r2SCAN meta-GGA run on Mg3Rh4Ga (space group R-3m) finished: average interband ε₂ between 800 and 2500 nm = 18
r2SCAN+rVV10 run on AuBi2As (space group R3m) finished: average QTAIM atomic volume of Au = 26.5 Å^3, average QTAIM atomic volume of Bi = 25.9 Å^3, average QTAIM atomic volume of As = 25.0 Å^3
r2SCAN meta-GGA run on RbFeZrS₃ (space group #63) finished: magnetic polarization J = 0.25 T, Fermi-level spin polarization = -100 %
r2SCAN+U run on VSb₃(PO₄)₄ (space group #6) finished: density = 4.11 g/cm3
r2SCAN meta-GGA run on spinel MgIn₂S₄ finished: elastic stiffness C11 = 92.6 GPa, elastic stiffness C12 = 62.3 GPa, elastic stiffness C44 = 41.0 GPa
r2SCAN+rVV10 run on Ba2AgO2Br (space group R-3m) finished: Vzz at the O nucleus = 8.50 ×10²¹ V/m², η of the EFG at O = 0.00, O NQCC (absolute value) = 5.26 MHz, highest-frequency O NQR line = 1.58 MHz, Vzz at the Br nucleus = 2.43 ×10²¹ V/m², η of the EFG at Br = 0.00
r2SCAN+rVV10 shifted to the HSE06 gap run on K₃PrTb₂Te₆ (space group #12) finished: static refractive index n(0) = 2.50, high-frequency dielectric constant = 6.27, refractive index at a wavelength of 589 nm = 2.82, zero-frequency electronic birefringence Δn(0) = 0.182, birefringence at a wavelength of 589 nm = 0.336, E_onset (direct absorption, α = 1/μm) = 2.74 eV
r2SCAN + spin-orbit coupling run on GaGe₂Sb (space group #122) finished: r2SCAN band gap with spin-orbit coupling = 0.00 eV